r2SCAN gives a Si vacancy near the interface of SiO2 on the polar faces of 4H-SiC (3.8 Å into the 4H-SiC from interface 2, the C face, (000-1), of 4H-SiC against SiO2, at a site bonded to 4 C) (remark: one site in one model; shallow levels aren't counted; the defect moves or rebonds away from this site) a favored charge state with the Fermi energy at the 4H-SiC VBM of 2 e and a stable charge state at the CBM of 4H-SiC of -3 e.